First-principles data

Within DFT (PBE), CuPt-ordered InGaAs2 in R3m (+1% biaxial strain in the (0001) plane, other dimensions held) is found to have an E(ε) − E(0) of 2.092 meV atom⁻¹ and a mean in-plane stress (negative in compression) of 1.228 GPa.